Calculated properties

gaseous Co(O2CH)2, name: bis(formato)cobalt | CCSD(T)//ωB97X-D3(BJ) (remark: not checked against measurements) | vertical ionisation energy (VIE) 10.41 eV | adiabatic ionisation energy 9.53 eV | vertical electron affinity (VEA) 0.63 eV | adiabatic EA with rearrangement of the anion 1.34 eV | anion VDE (rearranged anion structure) 2.66 eV
solid Mn(tmeda)(C4H14NSi2)2 (C4H14NSi2 has SMILES C[SiH](C)[N-][SiH](C)C), molecular crystal, sp. gr. P21/c, Z(primitive) = 4 | r2SCAN+rVV10//rev-vdW-DF2 (remark: the same calculation in rev-vdW-DF2 missed its lab check on differences between like compounds) | ΔE_sub (static, no vibrations) 146.3 kJ mol⁻¹ | ΔH_sub(298 K) estimated as ΔE_static − 2RT 141.4 kJ mol⁻¹
Rh thermal ALD process [RhCl(PF3)2]2/O2 on Rh(100), doses: 10 Pa for 2 s then 100 Pa for 10 s, with 5 s purges | a mean-field microkinetic model on r2SCAN+rVV10//rev-vdW-DF2 (worse than guessing on published processes) (remark: this model missed its lab check; saturation is unsure, as dense layers rebuild the surface; self-limited growth) | net Rh atom uptake per ALD cycle at 400 °C 8.8 atoms/nm²
α-quartz SiO2 (#154), defect pair of a S substitutional on O and interstitial H, net spin moment: 0 μB for charge +1, 1 μB for charge 0, metastable defect configuration for charge 0 | DD-r2SCAN (remark: one charge is never the lowest (negative U)) | configuration coordinate displacement ΔQ for the +1/0 transition 2.47 amu^½ Å | largest atomic displacement between the +1 and 0 charge states 1.42 Å
Si(100)-(2×1), with one H on each dimer atom, reaction Si-H* + PO(OMe)3 → Si-PO(OMe)2* + MeOH (ligand exchange on a hydrogen-ended surface), 1.18 nm² cell | r2SCAN+rVV10 (remark: not checked against measurements) | activation energy from the adsorbed state 2.76 eV | relative energy of the TS (separated reactants = 0) 2.27 eV | reverse energy barrier from the product state before desorption 2.19 eV | overall barrier for reaction and desorption, taken as the largest uphill energy difference from any earlier to any later state 2.76 eV
ordered GeSe0.75S0.25 (#2), interstitial O, ordered phase of the alloy | HSE06 (remark: a further charge may be stable; a lower state may be missing; this method missed its lab check) | highest stable charge state 0.00 e | minimum stable charge state -2 e
4H-SiC, defect pair of a Ga substitutional on Si and a C vacancy defect, 4H polytype, charge -1, on the C site with 4 Si at 1.89 Å and the Si site with 4 C at 1.89 to 1.90 Å, atom: C with 3 Si at 1.85 to 1.89 Å and 1 Ga at 2.08 Å, 2.1 Å from the defect | r2SCAN ΔSCF (remark: such values missed their lab check) | carbon 1s core-electron binding energy minus its value at the same site in the defect-free lattice -0.67 eV | C 1s core-level binding energy shift relative to the average over C sites in the perfect crystal -0.65 eV | C 1s initial-state CLS vs. the equivalent site in defect-free bulk -0.45 eV | ΔE_B(C 1s) due to final-state effects (vs. the same site in the pristine host) -0.22 eV
β-Si3N4(0001) functionalized with 6.0 NH2 and 6.0 NH per square nanometer, reaction N-H* + BF3 → N-BF2* + HF (first ligand exchange), 1.50 nm² supercell | r2SCAN+rVV10 | theoretical energy gap of the unreacted thin slab including surface states 3.71 eV | theoretical HOMO–LUMO gap of the thin slab at the TS (including surface states) 4.08 eV | theoretical energy gap of the reacted thin slab including surface states once any gaseous product has left 3.97 eV
the aqueous cleavage of the Si-C bond of Si(OH)2-CH2 in the ring Si(OH)2CH2(SiH2CH2) (a cluster model of SiC or SiCO) by HF2⁻, 3 further explicit waters, etchant at 1 mol/L, associative path | PBE0-D3(BJ)/SMD//B3LYP-D4 (remark: this method missed its lab check) | Gibbs free energy of activation ΔG‡ at 25 °C for the greatest climb from the reactants or any previously reached minimum 80.2 kJ mol⁻¹ | log10 of the Eyring rate constant per bond (s⁻¹) at 25 °C and 1 M etchant -1.3
the reaction Pt(CH3)2(CO)2(g) + 1/2 CH3OH(g) → Pt(s) + 5/2 CO(g) + 2 CH4(g) | CCSD(T) with measured sublimation enthalpies | reaction enthalpy at 298 K -0.96 eV
diamond (C), defect pair of an As substitutional and a native C interstitial, charge +2, C1 but nearly Cs symmetry, local vibrational mode: the 3rd highest of 3 found about its light atoms, mostly of atoms other than the defect's C | r2SCAN | harmonic vibrational frequency 1458 cm^-1
amorphous InGaZnO4, O atom (bonded to 2 In and 2 Zn; 2.94 Å from the defect) at an O vacancy with one H 2.4 Å away (charge -1; as H on metal; the missing O was bonded to 3 In and 1 Ga; the metals nearest to the vacant site are Ga at 1.4 Å, In at 1.9 Å, In at 2.1 Å, In at 2.5 Å and Ga at 3.4 Å) | HSE06 on r2SCAN geometries (remark: such values missed their lab check; a learned potential made the glass; it may ionize in a larger cell; metals trap two of the electrons, and in HSE06 such forms are almost never as stable as charge +1) | C_Q(¹⁷O) 3.80 MHz
pristine hexagonal La2O3(0001), surface O atom (bonded to La, and to C of the adsorbate; 1.8 Å above the adsorbate-free surface's top heavy atom) beside intact adsorbed Mo(CO)6, adsorbate coverage of 0.83 per nm² | r2SCAN+rVV10 (remark: a bond of the surface opens) | length of the O–La bond 2.53 Å | O–C(ads) bond length 1.25 Å
free-standing (100) slab of polar orthorhombic (Pca21) HfO2 with 6 cation layers, polar axis [001], Cl-substituted surfaces, 1 O per 25 Å² on each face exchanged for 2 Cl apiece | r2SCAN+rVV10 (remark: not checked against measurements; the bare film is only metastable) | oxygen-to-chlorine substitution energy of the bare film per O replaced by 2 Cl (reactant HCl, byproduct H2O, negative if favorable) -1.141 eV | Δ(E_vac − E_VBM) relative to the bare film (bulk VBM, mean of the two faces) 0.59 eV
F-covered ZrN(100) at a coverage of 1.2 F atoms/nm², starting from the clean surface, reaction F(g) → F(surface), 0.84 nm² surface cell | RPBE//r2SCAN+rVV10 (remark: not checked against measurements) | average reaction energy from zero to this coverage -5.72 eV
reaction AlH2(dmap)* → AlH(dmap)* + H* on Al/Cu-terminated η2-CuAl(001) (axes b < c < a), dmap: 1-dimethylamino-2-propoxide | RPBE//rev-vdW-DF2 (remark: this method puts whole depositions too far uphill) | ΔE_r (each adsorbed species calculated separately) 0.24 eV
Ge (#227), interstitial C at the 90° Shockley partial, Burgers vector 1/6⟨112⟩, line along ⟨110⟩, glide plane (111), core structure: glide set, with the double-period reconstruction, one defect per 16.1 Å of line | r2SCAN (remark: this method missed its lab check in Si; the core shifts or is rebuilt, so it depends on the defects' spacing) | binding energy to the dislocation in charge state 0 (positive = attractive) 2.05 eV
gas-phase dissociative ionization e⁻ + TiCl3(hmds) → TiCl2(hmds)⁺ (rearranged) + Cl + 2 e⁻, hmds: bis(trimethylsilyl)amido | B2GP-PLYP-D3(BJ)//ωB97X-D3(BJ) (remark: not checked against measurements) | minimum energy thermochemically required for the reaction at 0 K 10.47 eV
polar Pca2_1 Hf0.5Zr0.5O2(001) slab between the O faces of two IrO2(100) electrodes shorted together, 8 cation planes thick, ordered alloy, rutile IrO2 strained to fit the film, abrupt single-domain model, polarization counted from cubic fluorite, with 1/2 O removed and 1/2 F added for each outermost cation at its top interface, polarized away from the top interface, planes counted from the interface that the polarization points away from | r2SCAN+rVV10 (remark: not checked against measurements) | average cation Bader charge in cation layer 7 2.66 e | average cation Bader charge in cation layer 8 2.62 e
isolated Pd adatom at the A-type step (square microfacet) of Ni(111) | r2SCAN+rVV10 | energy change on moving from the terrace to the foot of the step -1.027 eV
adsorbate-free AlN(10-10), ordered monolayer of the sulfonic acid C18H38O3S (R-SO3H → RSO3* + H*, R = octadecyl, H* on a surface anion), coverage 3.24 molecules nm⁻², 1 per surface cell | r2SCAN+rVV10 on rev-vdW-DF2 geometries (remark: this kind of calculation missed its lab check; such changes were mostly too negative) | WF shift vs. uncoated substrate (flat-band vacuum-level step) -0.70 eV
reactant-complex minimum on the gas-phase potential energy surface for the oxidative addition RhCl(PF3) + CH3OH → RhH(CH3O)Cl(PF3), triplet multiplicity | r2SCAN-D4//ωB97X-D3(BJ) (remark: not checked against measurements) | enthalpy relative to the separated reactants at 298 K -75.1 kJ mol⁻¹
Gd substituting for Zr at the 180° domain wall on (100) in ferroelectric orthorhombic (Pca2_1) ZrO2, tetragonal order parameter of equal sign on both sides, polar layers in registry, charge q = -1, defect at (0, 0, 0) referred to the nonpolar parent cell, 51 Å² of wall per defect | LDA on r2SCAN+rVV10 geometries (remark: not checked against measurements; the fixed cell favours places midway through a step; uncorrected for its images' field, which can attract the wall) | defect–wall interaction energy, with attraction counted as positive 0.066 eV
Si-Si scission by F⁻(aq) (Si model cluster: SiH(SiH3)2-SiH3), 2 additional explicit water molecules, 1 M etchant, associative mechanism | DLPNO-CCSD(T)/CBS//B3LYP-D4 plus ωB97M-V/SMD solvation (remark: this method missed its lab check) | ΔG of the reactant complex vs. separated reactants (25 °C) 30.8 kJ mol⁻¹ | first transition-state free energy referenced to the reactants at infinite separation (silicon–fluorine bond formation, 25 °C) 57.5 kJ mol⁻¹ | relative Gibbs energy of intermediate 1 (adduct, 25 °C, separated reactants = 0) 50.2 kJ mol⁻¹ | Gibbs energy change from the separated reactants to transition state 2 (Si–Si bond scission) at 25 °C 106.4 kJ mol⁻¹ | Gibbs energy of the 2nd intermediate with respect to the infinitely separated reactants at 25 °C (bond ruptured, new group attached to the centre) 90.9 kJ mol⁻¹ | G_rel of TS3 (Si–O formation + H transfer, 25 °C, zero at isolated reactants) 107.7 kJ mol⁻¹
cubic ZnS (F-43m) with I on 1.56% of the S sites (4.0×10²⁰ cm⁻³), periodic array of neutral dopants, at the undoped r2SCAN lattice | r2SCAN (remark: not checked against measurements) | mean Δa/a_0 (free cell) 0.382 % | fractional lattice constant change divided by dopant number density 9.57 Å³ | theoretical band gap change due to dopant-induced lattice strain alone -0.053 eV
AlN (P63mc) at a doping level of 1.3×10²¹ cm⁻³ (2.78% substitution of N by O), neutral dopants in a periodic supercell, lattice constants fixed at the undoped r2SCAN values, 3m site symmetry | r2SCAN (remark: not checked against measurements) | mean bond distance between the oxygen atom and its first neighbours 1.944 Å | min. NN distance of O 1.942 Å | largest distance from O to a nearest neighbor 1.945 Å | O off-centering distance 0.04 Å | mean NN distance d_NN of the replaced atom (undoped host) 1.891 Å
Si0.5Ge0.5(100)-(2×1), with one F on each dimer atom, etch step F2(g) → 2 F (together on a further Si), with the surface's Ge-Si and Si-F parted, and Ge-F formed (the first reaction of F2 near the Ge-Si back bond of (*Si)GeF3; once the site has reacted with 2 F2), near the site: one Si atom starts bonded to Si at 2.35, Si at 2.37, Si at 2.37, Ge at 2.38 Å, 1.22 nm² cell | HSE06-D3(BJ)//r2SCAN+rVV10 (remark: not checked against measurements; one random arrangement of the alloy) | adsorption energy E_ads prior to reaction, with negative values for exothermic adsorption -0.05 eV | ΔE_rxn (separated reactants → product) -6.62 eV
tantalum nitride Ta4N3 (#139), diffusion of interstitial In, defect rock salt, vacancies ordered | PBEsol on r2SCAN geometries (remark: not checked against measurements) | activation energy for migration within the (001) plane 3.58 eV | E_m (3D), upper bound 3.98 eV | transition-state solution energy of In, highest saddle, vs. elemental bulk In 12.09 eV
Al2O3/Al0.25Ga0.75N(0001) with N_O near the interface, a-Al2O3/Al0.25Ga0.75N(000-1) N-face, interface 2, 1.7 Å into the a-Al2O3, site bonded to 3 Al | TASK (remark: one site in one model; shallow levels aren't counted; the defect moves or rebonds away from this site) | q(E_F = E_VBM), Al0.25Ga0.75N 0.00 e | stable charge state for the Fermi level at the Al0.25Ga0.75N conduction band minimum -1 e
an O vacancy with added H near the interface of amorphous ZrO2 on amorphous SiO2, 0.3 Å into the amorphous ZrO2 from interface 1 | r2SCAN (remark: one site in one model; includes a wider rearrangement of the stack; its depth differs with its charge; not checked against measurements) | hydrogen binding energy with respect to interstitial H 4.0 Å into amorphous SiO2 (positive = bound), Fermi level at the conduction-band minimum of amorphous ZrO2 1.26 eV
3R-MoS2 (R3m), Pd on Mo's site, in the growth that favours it most, with chemical potentials relative to the elements of -0.85 eV for Pd and -2.79 eV for Mo | r2SCAN+rVV10 with HSE06 band edges (remark: the defect may not keep this charge in a larger cell; not checked against measurements) | E_form at the VBM (q = +2) 3.42 eV
gaseous SnF2I, name: difluoroiodotin | G0W0@ωB97X-D3(BJ)//ωB97X-D3(BJ) (remark: not checked against measurements) | E_B of occupied level 13 (numbered from the HOMO, degenerate levels grouped) 22.0 eV | E_B of occupied level 14 (numbered from the HOMO, degenerate levels grouped) 35.4 eV